Calculated properties

[PW91] GaSn₁₅Ge₁₆ [I4̄3m] (remark: doubtful): electronic density of states near the Fermi level (within about 0.4 eV) = 0.117 states/eV per atom
[LDA] Zr3Ti4N7 [Immm], Sn substituting for Ti (site 2 of 2), 25% Sn: electronic density of states near the Fermi level (within about 0.4 eV) = 0.363 states/eV per atom
[r2SCAN] HfZr₂N₃ [Immm], C substitutional on N (C_N) (site 1 of 2), doped with 16.7% carbon (remark: doubtful: the k-mesh, or the interpolation on it, may be too coarse): electronic density of states near the Fermi level (within about 0.4 eV) = 0.266 states/eV per atom
[optB86b-vdW] Ru₂Co₅Ge₂Si₂ [P3m1]: electronic density of states near the Fermi level (within about 0.4 eV) = 1.032 states/eV per atom, spin polarisation near the Fermi level = -18.09 %, largest single-site spin moment (m_max) = 1.182 μ_B
[r2SCAN] Hf4ZrC5 [C2/m]: electronic density of states near the Fermi level (within about 0.4 eV) = 0.127 states/eV per atom
[r2SCAN] B5AlSb6 [P3m1], Sn substituting for B (site 3 of 5), 1 in 20 (remark: doubtful): electronic density of states near the Fermi level (within about 0.4 eV) = 0.125 states/eV per atom
[PBEsol] Li₃Mg₃Hg₂ [P6̄m2], neutral Mg antisite on the Li site (Mg_Li), 24-atom supercell (remark: doubtful): electronic density of states near the Fermi level (within about 0.4 eV) = 0.327 states/eV per atom
[PBE] Al₄HfZrC₅ [Cm], Sn substitutional on Al (Sn_Al) (site 1 of 4), substituted fraction x = 1/12: electronic density of states near the Fermi level (within about 0.4 eV) = 0.101 states/eV per atom
[GFN1-xTB (tight binding)] GeSi₅C₂ [Pmm2], neutral Si vacancy defect (Vac_Si) (site 5 of 5), 32-atom supercell: electronic density of states near the Fermi level (within about 0.4 eV) = 0.260 states/eV per atom
[PBEsol] HfMoN₂ [P3m1], Na substitutional on Hf (Na_Hf), substituted fraction x = 1/9: electronic density of states near the Fermi level (within about 0.4 eV) = 0.508 states/eV per atom
[r2SCAN+D4] Au₂ZnSiO₄ [P3̄m1] (remark: doubtful): electronic density of states near the Fermi level (within about 0.4 eV) = 0.529 states/eV per atom
[PBEsol] Hf₂Zr₃NbN₆ [P2/m], S substitutional on N (S_N) (next to 1 Hf, 1 Nb and 4 Zr), substituted fraction x = 1/12: electronic density of states near the Fermi level (within about 0.4 eV) = 0.327 states/eV per atom
[r2SCAN] SnSi₅ [P3̄m1], Al substitutional on Si (Al_Si) (site 4 of 5), substituted fraction x = 1/30: electronic density of states near the Fermi level (within about 0.4 eV) = 0.075 states/eV per atom
[LDA] ScRu₃C [Pm3̄m] (remark: doubtful): electronic density of states near the Fermi level (within about 0.4 eV) = 0.663 states/eV per atom
[PBEsol] Ni₄As₃Se₅ [R3], Pd substitutional on Ni (Pd_Ni) (next to 3 As and 3 Se), substituted fraction x = 1/8: electronic density of states near the Fermi level (within about 0.4 eV) = 0.525 states/eV per atom
[PBE+D3(BJ)] TaWS₃Te [P3m1], neutral W vacancy defect (Vac_W), 24-atom supercell: electronic density of states near the Fermi level (within about 0.4 eV) = 0.542 states/eV per atom